{"formula": "a bilayer of SnSSe (S-Sn-Se from the bottom) on SnSSe (Se-Sn-S from the bottom) midway between AcB CbA and AcB AcB stacking", "case": "sites lettered from the bottom, anions in capitals", "xc": "optB86b-vdW", "remark": "not checked against measurements; sensitive to the choice of valence shells", "ΔE vs. AcB CbA stacking [meV per unit cell]": 6.94, "distance from the top atomic plane of the lower layer to the bottom atomic plane of the upper layer [Å]": 3.056}